Calculated properties

1. rhombohedral CdZnS2 [No. 160], -1.6% strain applied along the [0001] axis: PBE theoretical band gap 1.37 eV